Computed values

Compound; Symmetry; Case; Functional; Remark; Result
Ta₃AlC₂ MAX phase; -; r2SCAN-relaxed structure; LAK; -; "ρ₀λ product along a (constant mean free path approximation) 80.2 ×10⁻¹⁶ Ω m²; product of bulk resistivity and electron mean free path for current along c, with constant mean free path 108 ×10⁻¹⁶ Ω m²; ρλ product (constant mean free path, from the direction-averaged conductivity) 87.8 ×10⁻¹⁶ Ω m²"
tetragonal Hf₂In₅; #127; r2SCAN-relaxed structure; PBEsol; -; "ρ₀λ product along a (constant mean free path approximation) 47.7 ×10⁻¹⁶ Ω m²; product of bulk resistivity and electron mean free path for current along c, with constant mean free path 10.3 ×10⁻¹⁶ Ω m²; ρλ product (constant mean free path, from the direction-averaged conductivity) 21.5 ×10⁻¹⁶ Ω m²"
NaHg; Cmcm; r2SCAN structure, axes c < a < b; r²SCAN; -; "ρ₀λ product along a (constant mean free path approximation) 15.4 ×10⁻¹⁶ Ω m²; resistivity–mean free path product for transport along b, constant-λ approximation 32.6 ×10⁻¹⁶ Ω m²; product of bulk resistivity and electron mean free path for current along c, with constant mean free path 14.0 ×10⁻¹⁶ Ω m²; ρλ product (constant mean free path, from the direction-averaged conductivity) 18.0 ×10⁻¹⁶ Ω m²"
Os; P63/mmc; -; r²SCAN; not checked against measurements; "ρ₀λ product along a (constant mean free path approximation) 6.52 ×10⁻¹⁶ Ω m²; product of bulk resistivity and electron mean free path for current along c, with constant mean free path 4.36 ×10⁻¹⁶ Ω m²; directionally averaged resistivity–mean free path product, constant-λ approximation 5.60 ×10⁻¹⁶ Ω m²"
rhombohedral KCu₄As₂; #166; r2SCAN-relaxed structure; PBEsol; -; "ρ₀λ product along a (constant mean free path approximation) 13.7 ×10⁻¹⁶ Ω m²; product of bulk resistivity and electron mean free path for current along c, with constant mean free path 882 ×10⁻¹⁶ Ω m²; ρλ product (constant mean free path, from the direction-averaged conductivity) 20.4 ×10⁻¹⁶ Ω m²"
Zr3Rh5; Cmcm; r2SCAN structure, axes b < c < a; PBEsol; -; "ρ₀λ product along a (constant mean free path approximation) 22.3 ×10⁻¹⁶ Ω m²; resistivity–mean free path product for transport along b, constant-λ approximation 26.5 ×10⁻¹⁶ Ω m²; product of bulk resistivity and electron mean free path for current along c, with constant mean free path 27.4 ×10⁻¹⁶ Ω m²; ρλ product (constant mean free path, from the direction-averaged conductivity) 25.2 ×10⁻¹⁶ Ω m²"
rock-salt hafnium mononitride; #225; r2SCAN-relaxed structure; LAK; -; ρλ at constant λ 6.62 ×10⁻¹⁶ Ω m²
rhombohedral Rh₃InPbS₂; #166; r2SCAN-relaxed structure; r²SCAN+SOC; -; "ρ₀λ product along a (constant mean free path approximation) 40.7 ×10⁻¹⁶ Ω m²; product of bulk resistivity and electron mean free path for current along c, with constant mean free path 128 ×10⁻¹⁶ Ω m²; ρλ product (constant mean free path, from the direction-averaged conductivity) 52.6 ×10⁻¹⁶ Ω m²"
cubic CaCu₄In; #216; -; r²SCAN+SOC; not checked against measurements; ρλ at constant λ 11.8 ×10⁻¹⁶ Ω m²
tetragonal thallium monotelluride (TlTe); #140; r2SCAN-relaxed structure; HSE06; without dispersion, so weakly bound layers or chains may lie too far apart; "ρ₀λ product along a (constant mean free path approximation) 138 ×10⁻¹⁶ Ω m²; product of bulk resistivity and electron mean free path for current along c, with constant mean free path 25.7 ×10⁻¹⁶ Ω m²; ρλ product (constant mean free path, from the direction-averaged conductivity) 56.2 ×10⁻¹⁶ Ω m²"
NbNiB2; Pnma; r2SCAN structure, axes b < a < c; r²SCAN+SOC; -; "ρ₀λ product along a (constant mean free path approximation) 15.3 ×10⁻¹⁶ Ω m²; resistivity–mean free path product for transport along b, constant-λ approximation 21.5 ×10⁻¹⁶ Ω m²; product of bulk resistivity and electron mean free path for current along c, with constant mean free path 48.1 ×10⁻¹⁶ Ω m²; ρλ product (constant mean free path, from the direction-averaged conductivity) 22.7 ×10⁻¹⁶ Ω m²"
cubic Pt₃Bi₂S₂; #199; r2SCAN-relaxed structure; r²SCAN; -; ρλ at constant λ 36.0 ×10⁻¹⁶ Ω m²
CuBe2; Fd-3m; -; r²SCAN+SOC; not checked against measurements; ρλ at constant λ 13.3 ×10⁻¹⁶ Ω m²
tetragonal Ta₂OsB₂; #128; r2SCAN-relaxed structure; r²SCAN; -; "ρ₀λ product along a (constant mean free path approximation) 18.4 ×10⁻¹⁶ Ω m²; product of bulk resistivity and electron mean free path for current along c, with constant mean free path 16.2 ×10⁻¹⁶ Ω m²; ρλ product (constant mean free path, from the direction-averaged conductivity) 17.6 ×10⁻¹⁶ Ω m²"
MAX-phase Ti₂GaC; -; r2SCAN-relaxed structure; r²SCAN; -; "ρ₀λ product along a (constant mean free path approximation) 12.5 ×10⁻¹⁶ Ω m²; product of bulk resistivity and electron mean free path for current along c, with constant mean free path 52.6 ×10⁻¹⁶ Ω m²; ρλ product (constant mean free path, from the direction-averaged conductivity) 16.8 ×10⁻¹⁶ Ω m²"
hexagonal CaNi₂Si; #194; -; TASK; not checked against measurements; "ρ₀λ product along a (constant mean free path approximation) 7.16 ×10⁻¹⁶ Ω m²; product of bulk resistivity and electron mean free path for current along c, with constant mean free path 43.0 ×10⁻¹⁶ Ω m²; directionally averaged resistivity–mean free path product, constant-λ approximation 9.91 ×10⁻¹⁶ Ω m²"
orthorhombic SrNi₂P₄; #70; crystal structure from r²SCAN, cell edges a, b, c in order of increasing length; r²SCAN; -; "ρ₀λ product along a (constant mean free path approximation) 28.0 ×10⁻¹⁶ Ω m²; resistivity–mean free path product for transport along b, constant-λ approximation 17.9 ×10⁻¹⁶ Ω m²; product of bulk resistivity and electron mean free path for current along c, with constant mean free path 32.7 ×10⁻¹⁶ Ω m²; ρλ product (constant mean free path, from the direction-averaged conductivity) 24.5 ×10⁻¹⁶ Ω m²"
cubic Ni₂VAl; #225; -; TASK; "not checked against measurements; the lattice has imaginary phonons at 295 K in one or more functionals"; ρλ at constant λ 11.2 ×10⁻¹⁶ Ω m²
Heusler LiAg₂In; -; r2SCAN-relaxed structure; HSE06; -; ρλ at constant λ 9.48 ×10⁻¹⁶ Ω m²
orthorhombic LiLaSn₂; #63; after r2SCAN structural relaxation, unit cell with c < a < b; r²SCAN; -; "ρ₀λ product along a (constant mean free path approximation) 24.2 ×10⁻¹⁶ Ω m²; resistivity–mean free path product for transport along b, constant-λ approximation 76.4 ×10⁻¹⁶ Ω m²; product of bulk resistivity and electron mean free path for current along c, with constant mean free path 25.5 ×10⁻¹⁶ Ω m²; ρλ product (constant mean free path, from the direction-averaged conductivity) 32.1 ×10⁻¹⁶ Ω m²"
LiRuSn4; I4/mcm; r2SCAN structure; r²SCAN; -; "ρ₀λ product along a (constant mean free path approximation) 28.5 ×10⁻¹⁶ Ω m²; product of bulk resistivity and electron mean free path for current along c, with constant mean free path 13.3 ×10⁻¹⁶ Ω m²; ρλ product (constant mean free path, from the direction-averaged conductivity) 20.7 ×10⁻¹⁶ Ω m²"
monoclinic CuNbTe₂; #11; after r2SCAN structural relaxation, unit cell with b < a < c; r²SCAN; -; ρλ product (constant mean free path, from the direction-averaged conductivity) 40.6 ×10⁻¹⁶ Ω m²
Mn5Si3-type Y₅Si₃; -; r2SCAN-relaxed structure; LAK; -; "ρ₀λ product along a (constant mean free path approximation) 47.9 ×10⁻¹⁶ Ω m²; product of bulk resistivity and electron mean free path for current along c, with constant mean free path 34.0 ×10⁻¹⁶ Ω m²; ρλ product (constant mean free path, from the direction-averaged conductivity) 42.1 ×10⁻¹⁶ Ω m²"
antiperovskite Y₃AlC; -; r2SCAN-relaxed structure; LAK; its Fermi surface is small, so slight doping could change this greatly; ρλ at constant λ 201 ×10⁻¹⁶ Ω m²
MgZn2-type Na₂Ba; -; r2SCAN-relaxed structure; HSE06; a lower, magnetic state may exist; "ρ₀λ product along a (constant mean free path approximation) 29.7 ×10⁻¹⁶ Ω m²; product of bulk resistivity and electron mean free path for current along c, with constant mean free path 56.7 ×10⁻¹⁶ Ω m²; ρλ product (constant mean free path, from the direction-averaged conductivity) 35.3 ×10⁻¹⁶ Ω m²"
LaCoSi3; I4mm; r2SCAN structure; PBEsol; -; "ρ₀λ product along a (constant mean free path approximation) 16.9 ×10⁻¹⁶ Ω m²; product of bulk resistivity and electron mean free path for current along c, with constant mean free path 20.0 ×10⁻¹⁶ Ω m²; ρλ product (constant mean free path, from the direction-averaged conductivity) 17.8 ×10⁻¹⁶ Ω m²"
orthorhombic BaIrIn₂; #63; at the r2SCAN equilibrium geometry, lattice constants ordered a < c < b; HSE06; -; "ρ₀λ product along a (constant mean free path approximation) 16.1 ×10⁻¹⁶ Ω m²; resistivity–mean free path product for transport along b, constant-λ approximation 34.8 ×10⁻¹⁶ Ω m²; product of bulk resistivity and electron mean free path for current along c, with constant mean free path 18.4 ×10⁻¹⁶ Ω m²; ρλ product (constant mean free path, from the direction-averaged conductivity) 20.7 ×10⁻¹⁶ Ω m²"
HfNi2Si2; I4/mmm; r2SCAN structure; HSE06; -; "ρ₀λ product along a (constant mean free path approximation) 12.0 ×10⁻¹⁶ Ω m²; product of bulk resistivity and electron mean free path for current along c, with constant mean free path 7.18 ×10⁻¹⁶ Ω m²; ρλ product (constant mean free path, from the direction-averaged conductivity) 9.82 ×10⁻¹⁶ Ω m²"
L12 YPd3; Pm-3m; r2SCAN structure; r²SCAN+SOC; -; ρλ at constant λ 16.6 ×10⁻¹⁶ Ω m²
orthorhombic LuPtAl; #62; after r2SCAN structural relaxation, unit cell with b < a < c; HSE06; -; "ρ₀λ product along a (constant mean free path approximation) 16.7 ×10⁻¹⁶ Ω m²; resistivity–mean free path product for transport along b, constant-λ approximation 16.2 ×10⁻¹⁶ Ω m²; product of bulk resistivity and electron mean free path for current along c, with constant mean free path 25.8 ×10⁻¹⁶ Ω m²; ρλ product (constant mean free path, from the direction-averaged conductivity) 18.7 ×10⁻¹⁶ Ω m²"
orthorhombic Na₂Tl; #20; at the r2SCAN equilibrium geometry, lattice constants ordered a < c < b; r²SCAN; its Fermi surface is small, so slight doping could change this greatly; "ρ₀λ product along a (constant mean free path approximation) 146 ×10⁻¹⁶ Ω m²; resistivity–mean free path product for transport along b, constant-λ approximation 192 ×10⁻¹⁶ Ω m²; product of bulk resistivity and electron mean free path for current along c, with constant mean free path 153 ×10⁻¹⁶ Ω m²; ρλ product (constant mean free path, from the direction-averaged conductivity) 162 ×10⁻¹⁶ Ω m²"
Ca2Hg; Pnma; r2SCAN structure, axes b < a < c; r²SCAN; -; "ρ₀λ product along a (constant mean free path approximation) 30.9 ×10⁻¹⁶ Ω m²; resistivity–mean free path product for transport along b, constant-λ approximation 14.2 ×10⁻¹⁶ Ω m²; product of bulk resistivity and electron mean free path for current along c, with constant mean free path 33.0 ×10⁻¹⁶ Ω m²; ρλ product (constant mean free path, from the direction-averaged conductivity) 22.6 ×10⁻¹⁶ Ω m²"